DFT results

ordered Mg0.5Cd0.5Al2O4 (F-43m)
functional: vdW-DF2
arithmetic mean of the Voigt and Reuss shear moduli: 73.44 GPa
Hill Young's modulus EH: 189.7 GPa
highest Γ-point phonon frequency of the simulation cell: 771.7 cm^-1
VRH Poisson's ratio: 0.292
polycrystalline longitudinal sound velocity: 7.866 km/s
speed of sound (shear waves, polycrystal): 4.266 km/s

Sr2CaI6 (P-62m)
functional: MACE-MPA-0 (machine-learned potential)
average volume per atom: 37.7 A^3/atom

Al3 Rh2 Ti1 (P4/mmm), +0.75% (001) biaxial strain
functional: r2SCAN
average volume per atom: 14.3 A^3/atom

Heusler ScCu2In, -1% (001) biaxial strain
functional: HSE06
remark: without LO-TO splitting
highest Γ-point phonon frequency: 238 cm^-1